First-principles data

| Crystal | Case | Functional | Remark | Result |
|---|---|---|---|---|
| gas-phase oxidative addition WCp2 + CH4 → WH(CH3)Cp2 | - | transition-state theory with Eckart tunneling on PW6B95-D3(BJ)//ωB97X-D3(BJ) | the same calculation in ωB97M-V missed its lab check on rates; needs a change of spin, so may be far slower; may be far slower at low pressure; a path in another spin may be far faster; strong spin-orbit coupling is left out | base-10 logarithm of the bimolecular rate constant in cm³ molecule⁻¹ s⁻¹ for the triplet path at 100 °C in the high-pressure limit -36.0; base-10 logarithm of the bimolecular rate constant in cm³ molecule⁻¹ s⁻¹ for the triplet path at 200 °C in the high-pressure limit -31.0; base-10 logarithm of the bimolecular rate constant in cm³ molecule⁻¹ s⁻¹ for the triplet path at 300 °C in the high-pressure limit -27.6; base-10 logarithm of the bimolecular rate constant in cm³ molecule⁻¹ s⁻¹ for the triplet path at 400 °C in the high-pressure limit -25.2 |
| gas-phase protonolysis Sb(N(CH$_{3}$)$_{2}$)3 + CH$_{3}$OH → Sb(N(CH$_{3}$)$_{2}$)2(CH$_{3}$O) + HN(CH$_{3}$)$_{2}$ | - | transition-state theory with Eckart tunneling on ωB97M-V//ωB97X-D3(BJ) | this method missed its lab check on rates | log₁₀[k$_{∞}$(100 °C)/(cm³ molec⁻¹ s⁻¹)] -16.7; log₁₀[k$_{∞}$(200 °C)/(cm³ molec⁻¹ s⁻¹)] -16.3; log₁₀[k$_{∞}$(300 °C)/(cm³ molec⁻¹ s⁻¹)] -16.0; log₁₀[k$_{∞}$(400 °C)/(cm³ molec⁻¹ s⁻¹)] -15.7 |
| gas-phase abstraction Sc(N(CH$_{3}$)$_{2}$)3 + OH → Sc(CH$_{3}$NCH$_{2}$)(N(CH$_{3}$)$_{2}$)2 + H$_{2}$O | - | transition-state theory with Eckart tunneling on PW6B95-D3(BJ)//ωB97X-D3(BJ) | not checked against measurements; in ωB97M-V at 300 °C it's limited by collisions, so only an upper bound; overstated, as the saddle lies below the reactants; the pair may be trapped as a complex | log₁₀[k$_{∞}$(100 °C)/(cm³ molec⁻¹ s⁻¹)] -9.3; log₁₀[k$_{∞}$(200 °C)/(cm³ molec⁻¹ s⁻¹)] -9.2; log₁₀[k$_{∞}$(300 °C)/(cm³ molec⁻¹ s⁻¹)] -9.2; log₁₀[k$_{∞}$(400 °C)/(cm³ molec⁻¹ s⁻¹)] -9.1 |
| gas-phase reaction GeH$_{4}$ + HN(CH$_{3}$)$_{2}$ → GeH$_{3}$N(CH$_{3}$)$_{2}$ + H$_{2}$ | - | transition-state theory with Eckart tunneling on PBE0-D3(BJ)//ωB97X-D3(BJ) | the same calculation in ωB97M-V missed its lab check on rates | log₁₀[k$_{∞}$(100 °C)/(cm³ molec⁻¹ s⁻¹)] -36.5; log₁₀[k$_{∞}$(200 °C)/(cm³ molec⁻¹ s⁻¹)] -31.6; log₁₀[k$_{∞}$(300 °C)/(cm³ molec⁻¹ s⁻¹)] -28.4; log₁₀[k$_{∞}$(400 °C)/(cm³ molec⁻¹ s⁻¹)] -26.0 |
| the gas-phase insertion VOCl3 + SiF2 → VO(SiClF2)Cl2 | - | transition-state theory with Eckart tunneling on PW6B95-D3(BJ)//ωB97X-D3(BJ) | the same calculation in ωB97M-V missed its lab check on rates; may be far slower at low pressure | log₁₀[k$_{∞}$(100 °C)/(cm³ molec⁻¹ s⁻¹)] -14.9; log₁₀[k$_{∞}$(200 °C)/(cm³ molec⁻¹ s⁻¹)] -14.7; log₁₀[k$_{∞}$(300 °C)/(cm³ molec⁻¹ s⁻¹)] -14.6; log₁₀[k$_{∞}$(400 °C)/(cm³ molec⁻¹ s⁻¹)] -14.5 |
| gas-phase reaction of Sc(N(CH$_{3}$)$_{2}$)3 with Si$_{2}$H$_{6}$ to form Sc(N(CH$_{3}$)$_{2}$)2(SiH$_{3}$) and SiH$_{3}$N(CH$_{3}$)$_{2}$ | - | transition-state theory with Eckart tunneling on PBE0-D3(BJ)//ωB97X-D3(BJ) | not checked against measurements; overstated, as the saddle lies below the reactants | log₁₀[k$_{∞}$(100 °C)/(cm³ molec⁻¹ s⁻¹)] -14.1; log₁₀[k$_{∞}$(200 °C)/(cm³ molec⁻¹ s⁻¹)] -13.8; log₁₀[k$_{∞}$(300 °C)/(cm³ molec⁻¹ s⁻¹)] -14.1; log₁₀[k$_{∞}$(400 °C)/(cm³ molec⁻¹ s⁻¹)] -14.2 |
| gas-phase reaction Rh(hfac)(CO)$_{2}$ + HI → RhI(CO)$_{2}$ + Hhfac | Hhfac: hexafluoroacetylacetone (enol), hfac: hexafluoroacetylacetonate | transition-state theory with Eckart tunneling on ωB97M-V//ωB97X-D3(BJ) | this method missed its lab check on rates | log₁₀[k$_{∞}$(100 °C)/(cm³ molec⁻¹ s⁻¹)] -21.6; log₁₀[k$_{∞}$(200 °C)/(cm³ molec⁻¹ s⁻¹)] -19.7; log₁₀[k$_{∞}$(300 °C)/(cm³ molec⁻¹ s⁻¹)] -18.5; log₁₀[k$_{∞}$(400 °C)/(cm³ molec⁻¹ s⁻¹)] -17.6 |